## rhombohedral Ba₂BiBr (R3̄m)
HSE06 results
calculated electronic band gap: 1.5 eV